Calculated properties

Compound & Space group & System & Theory & Remark & Result \\
\hline
Ca$_{4}$MgPb$_{3}$ & I4/mcm, #140 & - & r²SCAN & - & formation energy -0.64 eV per atom \\
BiO$_{19}$Ta$_{7}$ & P$\bar{6}$c2, #188 & - & r²SCAN & - & calculated smallest direct gap 3.60 eV \\
CaMg$_{5}$Sb$_{4}$ & P$\bar{3}$m1, #164 & temperature: 900, bands: hse06 & Boltzmann transport at a constant relaxation time (r²SCAN's bands fitted to HSE06's, with spin-orbit coupling) & - & Seebeck coefficient α (no doping, 900 K) -127 μV K⁻¹ \\
EuY2O4 & Fd-3m & (311) surface & r²SCAN & - & surface energy σ 1.18 J m-2 \\
CuZn2GaTe4 & I-42m & temperature: 300 & Boltzmann equation in PET-MAD, on a structure that the potential relaxed and DFT didn't & - & average lattice thermal conductivity at 300 K from the Boltzmann transport equation with a machine-learned potential 12.75 W/(m·K); largest principal value of the lattice thermal conductivity tensor at 300 K (machine learning interatomic potential, phonon BTE) 13.24 W/(m·K); smallest eigenvalue of κ$_{lat}$ (ML potential, phonon BTE, T = 300 K) 12.51 W/(m·K); max/min LTC anisotropy at 300 K (MLIP-BTE) 1.06; average lattice thermal conductivity without isotope scattering at 300 K from the Boltzmann transport equation with a machine-learned interatomic potential 13.11 W/(m·K); mean frequency-normalised phonon linewidth at 300 K from MLIP-based Boltzmann transport 1.04 % \\
YCu2Si2 & I4/mmm & gap: HSE06, wavelength: 365, period: 100, width: 30, height: 150 & Meep, on PBEsol & - & wire-grid polarizer extinction ratio at 365 nm 29.5 dB; optical transmission through the wire-grid polarizer (WGP) at 365 nm 65 % \\
Ra3OsO7 & P4/mbm & - & r²SCAN, intrinsic part, bands filled at 300 K & - & r2SCAN spin Hall conductivity with spin polarization parallel to the spin current 2 ħ/e S/cm; σ$_{SH}$ (r2SCAN) 1 ħ/e S/cm \\
V4O7 & P-1 & - & harmonic phonons in HSE06 (with PBEsol+U's Born charges) & - & highest Γ-point phonon frequency without LO-TO splitting (HSE06) 813 cm^-1; largest imaginary phonon frequency (HSE06, given as negative, 0 if none) -585 cm^-1; lowest HSE06 optical phonon frequency at Γ (negative if imaginary) -546 cm^-1; phonon ω$_{min}$ over cell-doubling q (HSE06, < 0 if imaginary) -585 cm^-1; highest HSE06 phonon frequency 845 cm^-1 \\
SSb & P$\bar{3}$m1, #164 & (0001) slab & r²SCAN+rVV10 & - & work function Φ 5.11 eV \\
CrMgO$_{8}$P$_{2}$Sr & P$\bar{1}$, #2 & - & r²SCAN+U & without scattering by spins & a-axis lattice thermal conductivity κ$_{lat}$ at 300 K (r2SCAN+U, phonon BTE) 1.84 W/(m·K); lattice contribution to the thermal conductivity along b at 300 K (Peierls–Boltzmann equation, r2SCAN with a Hubbard U correction) 2.18 W/(m·K); c-axis lattice thermal conductivity at 300 K from the Boltzmann transport equation with r2SCAN+U 1.77 W/(m·K); largest principal value of the r2SCAN+U BTE lattice thermal conductivity tensor at 300 K 2.38 W/(m·K); average κ$_{L}$ at 300 K without isotope scattering (r2SCAN+U, phonon BTE) 1.90 W/(m·K) \\
cobalt distannide (CoSn$_{2}$) & I4/mcm, #140 & (100) slab & r²SCAN & - & work function Φ 4.37 eV \\
O$_{6}$Sr$_{4}$Zr & R$\bar{3}$c, #167 & - & Boltzmann equation in r²SCAN & - & proportion of κ$_{L}$ due to wave-like phonon tunnelling at 300 K (Boltzmann equation, r2SCAN) 18.25 %; lattice thermal conductivity anisotropy ratio κ$_{max}$/κ$_{min}$ at 300 K (BTE, r2SCAN) 1.70; lowest directional κ$_{L}$ at 300 K (r2SCAN) 2.27 W/(m·K); average phonon broadening relative to mode frequency at 300 K from the BTE with the r2SCAN functional 2.99 %; average lattice thermal conductivity at 300 K from the Boltzmann transport equation with r2SCAN 2.80 W/(m·K) \\
MgS$_{3}$Sc$_{2}$ & P$\bar{3}$m1, #164 & - & r²SCAN & - & reflectance difference between polarizations at 555 nm 23 points \\
FePd$_{7}$ & I4/mmm, #139 & - & r²SCAN+rVV10 & - & highest magnetic moment on any atom 3.58 μB; saturation magnetic polarisation J$_{s}$ 0.58 T; absolute spin polarisation at the Fermi level 58 %; ferromagnetic stabilization energy relative to the lowest competing magnetic order 46 meV per magnetic atom \\
InCrTeO6 & P-31c & - & r²SCAN & - & magnetization M 0.00 μB/atom \\
MgGa2SnN4 & I-42m & - & r²SCAN & - & hydrostatic piezoelectric coefficient d$_{h}$ 0.0 pC/N; maximum shear-mode piezoelectric charge coefficient 4.4 pC/N; max. thickness-shear k² 2.6 % \\